{"formula": "trigonal Zn₃SSeTe", "sg": "P3m1", "case": "+3% biaxial strain parallel to (11-20), zero out-of-plane strain", "xc": "DFT (PBE)", "remark": "doubtful", "strain energy E_s [meV/atom]": 15.19}
{"formula": "BiSbSe3", "case": "sheet, +4.8% biaxial strain in its plane", "xc": "DFT (PBEsol)", "strain energy E_s [meV/atom]": 33.32, "mean normal membrane stress (tension positive) [N/m]": 3.591}
{"formula": "trigonal ordered Hg₀.₂₅Mg₀.₇₅S₀.₅Se₀.₅", "sg": "P3m1", "case": "-3% biaxial strain parallel to (11-20), zero out-of-plane strain", "xc": "TPSS", "strain energy E_s [meV/atom]": 16.93, "half-trace of the in-plane stress tensor (compression negative) [GPa]": -3.665}
{"formula": "trigonal ordered In₀.₇₅Ga₀.₂₅Te₀.₅Se₀.₅", "sg": "P3m1", "case": "-4.5% [1-100] uniaxial strain", "xc": "r2SCAN+rVV10", "strain energy E_s [meV/atom]": 12.30, "axial stress under uniaxial loading (tensile positive) [GPa]": -2.787}
{"formula": "rhombohedral ZnCd₅S₆", "sg": "R3", "case": "-3% biaxial strain parallel to (0001), zero out-of-plane strain", "xc": "MACE-MPA-0 (machine-learned potential)", "strain energy E_s [meV/atom]": 18.35, "half-trace of the in-plane stress tensor (compression negative) [GPa]": -4.160}
{"formula": "zinc-blende GeC", "sg": "F-43m", "case": "+2% biaxial strain in the (001) plane, other dimensions held", "xc": "revPBE+D3(BJ)", "strain energy E_s [meV/atom]": 12.35, "half-trace of the in-plane stress tensor (compression negative) [GPa]": 8.006}
{"formula": "rhombohedral GaIn₂ScO₆", "sg": "R3", "case": "(0001) biaxial strain, ε = -3%", "xc": "MACE-MPA-0 (machine-learned potential)", "strain energy E_s [meV/atom]": 23.53, "half-trace of the in-plane stress tensor (compression negative) [GPa]": -10.65}
{"formula": "tetragonal CdTl₂GeTe₄", "sg": "I-42m", "case": "uniaxially strained by +2% along [001], zero transverse strain", "xc": "DFT (PBEsol)", "strain energy E_s [meV/atom]": 1.877, "axial stress under uniaxial loading (tensile positive) [GPa]": 1.101}
{"formula": "tetragonal ZnO", "sg": "P4/mmm", "case": "(001) biaxial strain, ε = -2%", "xc": "DFT-LDA", "strain energy E_s [meV/atom]": 21.46, "half-trace of the in-plane stress tensor (compression negative) [GPa]": -13.63}
{"formula": "wurtzite BP", "case": "(0001) biaxial strain, ε = +1%", "xc": "GFN1-xTB (tight binding)", "strain energy E_s [meV/atom]": 3.120, "half-trace of the in-plane stress tensor (compression negative) [GPa]": 4.101}
{"formula": "monoclinic Zr₂HfCo₆Si₆", "sg": "C2/m", "case": "(001) biaxial strain, ε = +0.8%", "xc": "CHGNet 0.3.0 (machine-learned potential)", "strain energy E_s [meV/atom]": 0.934, "half-trace of the in-plane stress tensor (compression negative) [GPa]": 1.316}
{"formula": "tetragonal ordered Cd₀.₅Zn₀.₅O", "sg": "P-4m2", "case": "-1.5% [100] uniaxial strain", "xc": "DFT (PBE)", "strain energy E_s [meV/atom]": 0.952, "axial stress under uniaxial loading (tensile positive) [GPa]": -1.207}
{"formula": "monoclinic ordered In₀.₅Al₁.₅O₃", "sg": "Cm", "case": "(001) biaxial strain, ε = +0.8%", "xc": "SevenNet-l3i5 (machine-learned potential)", "strain energy E_s [meV/atom]": 0.574, "half-trace of the in-plane stress tensor (compression negative) [GPa]": 1.130}
{"formula": "β-NaHSO₄", "case": "shear strain of +3.6% between the [100] and [010] directions", "xc": "MACE-MPA-0+D3(BJ) (machine-learned potential)", "strain energy E_s [meV/atom]": 1.104, "τ_shear [GPa]": 0.819}
{"formula": "BaPd2PAs", "sg": "P4/mmm", "case": "+3% biaxial strain in the (001) plane, other dimensions held", "xc": "DFT (PBEsol)", "strain energy E_s [meV/atom]": 17.96, "half-trace of the in-plane stress tensor (compression negative) [GPa]": 4.703}
{"formula": "orthorhombic TiGeO₄", "sg": "Cmmm", "case": "(100) biaxial strain, ε = -2%", "xc": "DFT (PBE)", "strain energy E_s [meV/atom]": 15.38, "half-trace of the in-plane stress tensor (compression negative) [GPa]": -12.09}
{"formula": "trigonal Ti₃SrBa₂O₉", "sg": "P3m1", "case": "+1.5% biaxial strain parallel to (001), zero out-of-plane strain", "xc": "MACE-MPA-0 (machine-learned potential)", "remark": "doubtful: the cells may differ in a second way, such as a distortion that only some of them made, so their differences needn't come from the stated change", "strain energy E_s [meV/atom]": 4.633, "half-trace of the in-plane stress tensor (compression negative) [GPa]": 3.782}
{"formula": "SrLa2P2Cl2", "sg": "Cc", "case": "-0.5% biaxial strain in the (001) plane", "xc": "DFT (PBEsol)", "strain energy E_s [meV/atom]": 0.280, "half-trace of the in-plane stress tensor (compression negative) [GPa]": -0.287}
{"formula": "monoclinic ordered Mg₀.₂₅Zn₀.₇₅O", "sg": "Cm", "case": "+2.4% biaxial strain parallel to (100), zero out-of-plane strain", "xc": "rigid-ion Morse (force field)", "strain energy E_s [meV/atom]": 13.16, "half-trace of the in-plane stress tensor (compression negative) [GPa]": 7.057}
{"formula": "tetragonal Ni₂Ta", "sg": "I4/mmm", "case": "(100) biaxial strain, ε = +0.75%", "xc": "EAM (force field)", "strain energy E_s [meV/atom]": -0.245, "half-trace of the in-plane stress tensor (compression negative) [GPa]": -0.375}
{"formula": "monoclinic HfSiO₄", "sg": "P2", "case": "-2.25% [010] uniaxial strain", "xc": "DFT (PBEsol)", "strain energy E_s [meV/atom]": 1.670, "axial stress under uniaxial loading (tensile positive) [GPa]": -1.205}
{"formula": "monoclinic Cd₆S₂SeTe₃", "sg": "Cm", "case": "(001) biaxial strain, ε = +1%", "xc": "PET-MAD-S 1.6 (machine-learned potential)", "strain energy E_s [meV/atom]": 0.995, "half-trace of the in-plane stress tensor (compression negative) [GPa]": 0.521}
{"formula": "rhombohedral Ni₆Nb₇", "sg": "R-3m", "case": "(0001) biaxial strain, ε = +1%", "xc": "CHGNet 0.3.0 (machine-learned potential)", "strain energy E_s [meV/atom]": 1.279, "half-trace of the in-plane stress tensor (compression negative) [GPa]": 1.407}
{"formula": "monoclinic TiWHf₂O₈", "sg": "C2/m", "case": "+1.6% biaxial strain parallel to (010), zero out-of-plane strain", "xc": "DFT (PBE)", "strain energy E_s [meV/atom]": 7.671, "half-trace of the in-plane stress tensor (compression negative) [GPa]": 6.810}
{"formula": "monoclinic Ca₄GeN₄", "sg": "P2₁/c", "case": "+3% biaxial strain parallel to (010), zero out-of-plane strain", "xc": "PET-OMat-S (machine-learned potential)", "strain energy E_s [meV/atom]": 16.27, "half-trace of the in-plane stress tensor (compression negative) [GPa]": 5.101}
{"formula": "trigonal ordered W₀.₅Mo₀.₅S₁.₅Se₀.₅", "sg": "P3m1", "case": "+1.6% biaxial strain parallel to (0001), zero out-of-plane strain", "xc": "PET-OMAD-S+D3(BJ) (machine-learned potential)", "strain energy E_s [meV/atom]": 8.186, "half-trace of the in-plane stress tensor (compression negative) [GPa]": 4.636}
{"formula": "monoclinic Nb₃Ti₂HfN₆", "sg": "C2/m", "case": "+2% [001] uniaxial strain", "xc": "SevenNet-0 (machine-learned potential)", "strain energy E_s [meV/atom]": 2.577, "axial stress under uniaxial loading (tensile positive) [GPa]": 3.928}
{"formula": "trigonal ordered SnS₁.₅Se₀.₅", "sg": "P3m1", "case": "(0001) biaxial strain, ε = +1.5%", "xc": "rev-vdW-DF2", "strain energy E_s [meV/atom]": 4.232, "half-trace of the in-plane stress tensor (compression negative) [GPa]": 1.892}
{"formula": "In3GaAsSb3", "sg": "Cm", "case": "-0.75% uniaxial strain along [100]", "xc": "PET-OMat-S (machine-learned potential)", "strain energy E_s [meV/atom]": 0.423, "axial stress under uniaxial loading (tensile positive) [GPa]": -0.530}
{"formula": "In3GaAs4", "sg": "P-43m", "case": "-0.8% uniaxial strain along [111]", "xc": "MACE-MPA-0 (machine-learned potential)", "strain energy E_s [meV/atom]": 0.470, "axial stress under uniaxial loading (tensile positive) [GPa]": -0.666}
{"formula": "tetragonal ZnNaAs", "sg": "P4/nmm", "case": "+2.25% biaxial strain parallel to (001), zero out-of-plane strain", "xc": "DFT-LDA", "strain energy E_s [meV/atom]": 7.789, "half-trace of the in-plane stress tensor (compression negative) [GPa]": 2.745}
{"formula": "trigonal Ge₂Y₂Te₅", "sg": "P-3m1", "case": "(0001) biaxial strain, ε = -1.5%", "xc": "DFT-LDA", "strain energy E_s [meV/atom]": 3.632, "half-trace of the in-plane stress tensor (compression negative) [GPa]": -1.345}